| formula | symmetry | case | method | result |
|---|---|---|---|---|
| Al1 As4 B3 | R3m | at 20 GPa | PBEsol | density of states within about 0.2 eV of the Fermi level 0.156 states/eV per atom |
| hexagonal NbB<sub>2</sub> | - | +3.6% shear strain between [11-20] and [0001] | MS-B86bl | density of states within about 0.2 eV of the Fermi level 0.335 states/eV per atom; mean Fermi velocity 8.323 10⁵ m/s; energy relative to the unstrained cell 8.736 meV/atom; shear stress 8.288 GPa |
| Lu3YO | Pm-3m | at 0.5 GPa | LDA | density of states within about 0.2 eV of the Fermi level 1.012 states/eV per atom |
| As1 Nb1 | P-6m2 | - | vdW-DF-cx | density of states within about 0.2 eV of the Fermi level 0.197 states/eV per atom; mean Fermi velocity 3.311 10⁵ m/s |